Simulation summary

Fe3Al2Si [No. 194]
functional: HISS
density of states N(E) averaged over approximately EF ± 0.4 eV: 0.282 states/eV per atom
spin polarisation in the vicinity of the Fermi level: -19.34 %
largest atomic spin magnetic moment: 2.518 μ_B

TaNbN2 [P3m1], O substituting for N (site 3 of 8), 12.5% O
functional: r2SCAN-L
density of states N(E) averaged over approximately EF ± 0.4 eV: 0.271 states/eV per atom

Pt2NiAl3 [No. 160], neutral interstitial aluminum, 24-atom supercell
functional: OFR2
density of states N(E) averaged over approximately EF ± 0.4 eV: 0.418 states/eV per atom

ZrPdSb [Pnma], neutral Pd-on-Zr antisite, 24-atom cell
functional: DFT-r2SCAN
density of states N(E) averaged over approximately EF ± 0.4 eV: 0.435 states/eV per atom

Cs2ZnF5 [P4/mmm]
functional: DFT (LDA)
density of states N(E) averaged over approximately EF ± 0.4 eV: 0.557 states/eV per atom

FeB [No. 63], antimony-for-iron substitution, on 1 of 12 sublattice sites
functional: AM05
density of states N(E) averaged over approximately EF ± 0.4 eV: 0.785 states/eV per atom
spin polarisation in the vicinity of the Fermi level: -45.17 %
net spin magnetic moment per cell: 13.74 μ_B
largest atomic spin magnetic moment: 1.573 μ_B

Ti3Ni4 [R-3], Hf substituting for Ti, 1 in 12
functional: DFT-HSE06
density of states N(E) averaged over approximately EF ± 0.4 eV: 0.482 states/eV per atom

Ta4Nb3V [No. 123]
functional: DFT-PBEsol
density of states N(E) averaged over approximately EF ± 0.4 eV: 1.400 states/eV per atom

CoCuInBi [No. 31]
functional: vdW-DF3-opt2
density of states N(E) averaged over approximately EF ± 0.4 eV: 0.686 states/eV per atom

Lu4Sc2Zn5Si [Cm]
functional: vdW-DF-cx
density of states N(E) averaged over approximately EF ± 0.4 eV: 0.691 states/eV per atom

Co2Ni4Al9 [No. 146]
functional: optB88-vdW
density of states N(E) averaged over approximately EF ± 0.4 eV: 0.438 states/eV per atom

CaPt4P2 [P42/mnm]
functional: LAK
density of states N(E) averaged over approximately EF ± 0.4 eV: 0.432 states/eV per atom

Au4Cu3Zn [No. 12], nickel-for-copper substitution (next to 8 Au and 4 Zn), on 1 of 12 sublattice sites
functional: DFT-r2SCAN
density of states N(E) averaged over approximately EF ± 0.4 eV: 0.331 states/eV per atom

ZrFe4P2 [No. 136], oxygen-for-phosphorus substitution, on 1 of 8 sublattice sites
functional: DFT-HSE06
remark: doubtful: it relaxed to a cell whose proportions differ from the given one's by over 8%
density of states N(E) averaged over approximately EF ± 0.4 eV: 0.293 states/eV per atom
spin polarisation in the vicinity of the Fermi level: -29.05 %
net spin magnetic moment per cell: 44.73 μ_B
largest atomic spin magnetic moment: 3.110 μ_B

Pb2AsI [No. 160], neutral lead vacancy (6-fold site), 28-atom supercell
functional: r2SCAN+SOC
density of states N(E) averaged over approximately EF ± 0.4 eV: 0.300 states/eV per atom

WC-type MoC, silicon-for-carbon substitution, on 1 of 18 sublattice sites
functional: DFT (LDA)
density of states N(E) averaged over approximately EF ± 0.4 eV: 0.262 states/eV per atom

MgAg6Al [No. 123]
functional: HISS
density of states N(E) averaged over approximately EF ± 0.4 eV: 0.233 states/eV per atom

Sc2PdAu [No. 123], zirconium-for-scandium substitution, on 1 of 16 sublattice sites
functional: DFT-PBEsol
density of states N(E) averaged over approximately EF ± 0.4 eV: 0.819 states/eV per atom

Fe2Si [No. 164]
functional: DFT-HSE06
density of states N(E) averaged over approximately EF ± 0.4 eV: 0.426 states/eV per atom
spin polarisation in the vicinity of the Fermi level: -48.37 %
largest atomic spin magnetic moment: 3.101 μ_B

rutile IrO2, rhenium-for-iridium substitution, on 1 of 8 sublattice sites
functional: r2SCAN+SOC
density of states N(E) averaged over approximately EF ± 0.4 eV: 0.419 states/eV per atom
largest atomic spin magnetic moment: 0.865 μ_B
maximum absolute m_orb over all atomic sites: 0.035 μ_B

TaNbMoMn [No. 216]
functional: DFT (LDA)
density of states N(E) averaged over approximately EF ± 0.4 eV: 0.697 states/eV per atom

Zr2Ti4CrN7 [No. 139], manganese-for-titanium substitution (site 1 of 2), with 25% manganese
functional: DFT-r2SCAN
remark: not the ground state
density of states N(E) averaged over approximately EF ± 0.4 eV: 0.347 states/eV per atom
spin polarisation in the vicinity of the Fermi level: 3.04 %
net spin magnetic moment per cell: 6.94 μ_B
largest atomic spin magnetic moment: 3.862 μ_B

Hf2GeAs3 [P-4m2], neutral As vacancy (8-fold site), 24-atom cell
functional: DFT (LDA)
density of states N(E) averaged over approximately EF ± 0.4 eV: 0.367 states/eV per atom

Ca4LaY3Te7S [C2/m], middle pair
functional: DFT-HSE06
density of states N(E) averaged over approximately EF ± 0.4 eV: 0.369 states/eV per atom

RuTlTeO6 [P312]
functional: DFT-PBEsol
density of states N(E) averaged over approximately EF ± 0.4 eV: 0.427 states/eV per atom
spin polarisation in the vicinity of the Fermi level: -19.40 %
largest atomic spin magnetic moment: 0.854 μ_B

Cr2AlC [No. 166], tin-for-aluminum substitution, on 1 of 7 sublattice sites
functional: DFT-r2SCAN
density of states N(E) averaged over approximately EF ± 0.4 eV: 0.663 states/eV per atom
spin polarisation in the vicinity of the Fermi level: -14.96 %
net spin magnetic moment per cell: 11.61 μ_B
largest atomic spin magnetic moment: 1.356 μ_B

BaPd3Ga2 [No. 191]
functional: rev-vdW-DF2
density of states N(E) averaged over approximately EF ± 0.4 eV: 0.332 states/eV per atom

ScZnGa5 [No. 123]
functional: r2SCAN+SOC
density of states N(E) averaged over approximately EF ± 0.4 eV: 0.330 states/eV per atom

FeAgCuO4 [No. 15], sodium-for-silver substitution, on 1 of 4 sublattice sites
functional: AM05
density of states N(E) averaged over approximately EF ± 0.4 eV: 0.501 states/eV per atom
spin polarisation in the vicinity of the Fermi level: -35.75 %
net spin magnetic moment per cell: 7.988 μ_B
largest atomic spin magnetic moment: 1.942 μ_B

SrNb6Sn6 [No. 191]
functional: DFT-PBEsol
density of states N(E) averaged over approximately EF ± 0.4 eV: 0.574 states/eV per atom

rocksalt NbC [No. 225]
functional: MS-B86bl
density of states N(E) averaged over approximately EF ± 0.4 eV: 0.371 states/eV per atom

Ba4ScBi3O12 [Im-3m], Fe substituting for Bi, 1 in 6
functional: DFT-PBEsol
density of states N(E) averaged over approximately EF ± 0.4 eV: 0.146 states/eV per atom
spin polarisation in the vicinity of the Fermi level: -11.46 %
net spin magnetic moment per cell: 3.487 μ_B
largest atomic spin magnetic moment: 2.970 μ_B